DFT results

paramelaconite (Cu$_{4}$O$_{3}$), beryllium replacing copper (BeCu) (4-fold site), 12.5% Be by DFT-PBEsol (remark: doubtful: the cells may be in different spin or electronic states, so their differences needn't come from the stated change) -> electronic DOS in a window of about ±0.4 eV centered on the Fermi energy 0.350 states/eV per atom, spin polarisation in the vicinity of the Fermi level -18.88 %, net spin magnetisation per cell 0.842 μB, largest local magnetic moment (spin contribution) 0.380 μB
rhombohedral SrCaRhGa intermetallic (R3m, rhombohedral), (11$\bar{2}$0) face, 4.3 Å film by PET-OMAD-S (machine-learned potential) -> E$_{surf}$ 0.66 J/m²